Computed values

We ran r²SCAN with spin–orbit coupling on johachidolite CaAlB3O7 and found that its valence spin splitting is 0.00 meV, its valence spin splitting coefficient α is 0.00 eV Å, its conduction spin splitting is 0.00 meV and its conduction spin splitting coefficient α is 0.00 eV Å.
When Li2Hf(BO3)2 in P-3 is calculated with r²SCAN with spin–orbit coupling, the valence spin splitting is 0.00 meV, the valence spin splitting coefficient α is 0.00 eV Å, the conduction spin splitting is 0.00 meV and the conduction spin splitting coefficient α is 0.00 eV Å.